DFT results

r²SCAN predicts that Sc4O5 (space group I4/m) (spin-orbit: if heavy) has an electrical resistivity due to phonon scattering at 300 K in the direction of highest conductivity (r²SCAN plus any spin-orbit coupling correction) of 21.35 μΩ-cm, a resistivity along the most resistive direction divided by that along the least resistive (r²SCAN, any spin-orbit correction included) of 1.76, an electron-phonon resistivity at 77 K in the Ziman approximation of 1.43 μΩ-cm, a temperature coefficient of the phonon-limited resistivity at 300 K (r2SCAN, with any spin-orbit correction) of 0.460 % per K, a r2SCAN Drude scattering time τ of electrons at 300 K, including any SOC correction of 9.1 fs and an unscreened plasma frequency (r2SCAN, spin-orbit corrected where applicable) of 4.23 eV.

r²SCAN predicts that In₂PS (space group I4₁/amd) (spin-orbit: if heavy) has an electrical resistivity due to phonon scattering at 300 K in the direction of highest conductivity (r²SCAN plus any spin-orbit coupling correction) of 12.61 μΩ-cm, a resistivity along the most resistive direction divided by that along the least resistive (r²SCAN, any spin-orbit correction included) of 1.32, a r2SCAN Ziman electron-phonon resistivity at 77 K, SOC-corrected where applicable of 1.73 μΩ-cm, a temperature coefficient of the phonon-limited resistivity at 300 K (r2SCAN, with any spin-orbit correction) of 0.375 % per K, a r2SCAN Drude scattering time τ of electrons at 300 K, including any SOC correction of 10.4 fs and an unscreened plasma frequency (r2SCAN, spin-orbit corrected where applicable) of 5.86 eV.

r²SCAN predicts that Sc6C2O2N (space group C2/m) (spin-orbit: if heavy) has an electrical resistivity due to phonon scattering at 300 K in the direction of highest conductivity (r²SCAN plus any spin-orbit coupling correction) of 20.96 μΩ-cm, a resistivity along the most resistive direction divided by that along the least resistive (r²SCAN, any spin-orbit correction included) of 1.28, a r2SCAN Ziman electron-phonon resistivity at 77 K, SOC-corrected where applicable of 0.92 μΩ-cm, a temperature coefficient of the phonon-limited resistivity at 300 K (r2SCAN, with any spin-orbit correction) of 0.493 % per K, a r2SCAN Drude scattering time τ of electrons at 300 K, including any SOC correction of 25.3 fs and a Drude plasma frequency calculated with r2SCAN of 2.86 eV.

r²SCAN predicts that MgNi₂Ge (space group Fm3̄m) (spin-orbit: if heavy) has an electrical resistivity due to phonon scattering at 300 K in the direction of highest conductivity (r²SCAN plus any spin-orbit coupling correction) of 14.82 μΩ-cm, a resistivity along the most resistive direction divided by that along the least resistive (r²SCAN, any spin-orbit correction included) of 1.00, a r2SCAN Ziman electron-phonon resistivity at 77 K, SOC-corrected where applicable of 2.92 μΩ-cm, a temperature coefficient of the phonon-limited resistivity at 300 K (r2SCAN, with any spin-orbit correction) of 0.348 % per K, a r2SCAN Drude scattering time τ of electrons at 300 K, including any SOC correction of 7.9 fs and an unscreened plasma frequency (r2SCAN, spin-orbit corrected where applicable) of 6.48 eV.

r²SCAN predicts that YMgAlB6 (space group Pmma) (spin-orbit: if heavy) has an electrical resistivity due to phonon scattering at 300 K in the direction of highest conductivity (r²SCAN plus any spin-orbit coupling correction) of 4.10 μΩ-cm, a resistivity along the most resistive direction divided by that along the least resistive (r²SCAN, any spin-orbit correction included) of 2.71, a r2SCAN Ziman electron-phonon resistivity at 77 K, SOC-corrected where applicable of 0.26 μΩ-cm, a phonon-limited TCR at 300 K of 0.572 % per K, a r2SCAN Drude scattering time τ of electrons at 300 K, including any SOC correction of 31.0 fs and an unscreened plasma frequency (r2SCAN, spin-orbit corrected where applicable) of 4.75 eV.

r²SCAN predicts that LiNi2Be (space group Fm-3m) (spin-orbit: if heavy) has an electrical resistivity due to phonon scattering at 300 K in the direction of highest conductivity (r²SCAN plus any spin-orbit coupling correction) of 4.75 μΩ-cm, a resistivity along the most resistive direction divided by that along the least resistive (r²SCAN, any spin-orbit correction included) of 1.00, a r2SCAN Ziman electron-phonon resistivity at 77 K, SOC-corrected where applicable of 0.54 μΩ-cm, a temperature coefficient of the phonon-limited resistivity at 300 K (r2SCAN, with any spin-orbit correction) of 0.407 % per K, a r2SCAN Drude scattering time τ of electrons at 300 K, including any SOC correction of 28.8 fs and an unscreened plasma frequency (r2SCAN, spin-orbit corrected where applicable) of 5.98 eV.

r²SCAN gives Sc5As4Se (space group Immm) an electrical resistivity due to phonon scattering at 300 K in the direction of highest conductivity (r²SCAN plus any spin-orbit coupling correction) of 15.69 μΩ-cm.

r²SCAN predicts that TiGeAs (space group P4/nmm) (spin-orbit: if heavy) has an electrical resistivity due to phonon scattering at 300 K in the direction of highest conductivity (r²SCAN plus any spin-orbit coupling correction) of 17.03 μΩ-cm, a resistivity along the most resistive direction divided by that along the least resistive (r²SCAN, any spin-orbit correction included) of 6.23, an electron-phonon resistivity at 77 K in the Ziman approximation of 3.11 μΩ-cm, a temperature coefficient of the phonon-limited resistivity at 300 K (r2SCAN, with any spin-orbit correction) of 0.374 % per K, a r2SCAN Drude scattering time τ of electrons at 300 K, including any SOC correction of 9.3 fs and an unscreened plasma frequency (r2SCAN, spin-orbit corrected where applicable) of 4.71 eV.